compound  method  minimum bond length from adsorbed-species carbon to surface iridium [Å]  minimum bond length from adsorbed-species oxygen to surface iridium [Å]  length of the C–C bond in the adsorbed state [Å]  intramolecular C–O bond length of the adsorbed species [Å]
CH3CH(CH2)OH adsorbed on the Ir(111) surface  rev-vdW-DF2  2.12  2.20  1.52  1.48